First-principles data

## HfZrCN (Pm), (2,2) superlattice
DFT (PBEsol) results
average nearest-neighbor distance around N (CN = 6): 2.296 angstrom
average nearest-neighbor distance around C (CN = 6): 2.292 angstrom

## Ta2Nb4C3N3 (Pm), (1,1) superlattice
DFT (PBE) results
average nearest-neighbor distance around N (CN = 6): 2.258 angstrom
average nearest-neighbor distance around C (CN = 6): 2.248 angstrom